tetragonal Ti3MoRu2 [#123], with the lattice vectors of Zr3MoRu2 by HSE (remark: without LO-TO splitting) -> ω_max(Γ) 300 cm^-1